Computed values

MoW3Se4Te4 [Pm] | r2SCAN+rVV10 | volume: 24.5 Å³/atom
3C-carborundum | r2SCAN+D4 (remark: doubtful: it includes the strain energy of another functional's geometry) | energy of formation: -0.38 eV/atom; vs experiment: formation enthalpy = -62.7 kJ/mol (3C, 298 K)
Zr2Hf5N7 [C2/m], at 9 GPa | PBE | calculated band gap: 0.00 eV
Zn3HgCdTe5 [Cm], +1% uniaxial strain along [001] | PBEsol | hole mass (harmonic mean over directions): 0.121 m_e | energy relative to the unstrained cell: 0.305 meV/atom | uniaxial stress, positive in tension: 0.344 GPa